KAg3Te2 [C2/m]; PBEsol+D3 (remark: doubtful: it includes the strain energy of another functional's geometry); formation enthalpy -0.3 eV/atom
BiGaNi<sub>2</sub>Hf<sub>2</sub> [#122]; HSE06 (remark: doubtful: it includes the strain energy of another functional's geometry); formation enthalpy -0.6 eV/atom
Sn<sub>2</sub>Se<sub>3</sub> [#62]; r2SCAN; formation enthalpy -0.4 eV/atom
Zr<sub>4</sub>Y<sub>3</sub>LaO<sub>14</sub> [#166]; PBEsol; formation enthalpy -3.6 eV/atom
In<sub>3</sub>Hg<sub>2</sub>Li<sub>3</sub>Se<sub>3</sub>S<sub>5</sub> [#1]; HSE06; formation enthalpy -0.8 eV/atom
Ti15In6Bi2As [Fmmm]; r2SCAN+rVV10 (remark: doubtful: it includes the strain energy of another functional's geometry); formation enthalpy -0.3 eV/atom
LaCu2P2 [I4/mmm]; PET-MAD-S 1.6 (machine-learned potential); formation enthalpy -0.8 eV/atom
MnTl<sub>2</sub>Cl<sub>2</sub>Br<sub>4</sub> [#139]; r2SCAN; formation enthalpy -1.1 eV/atom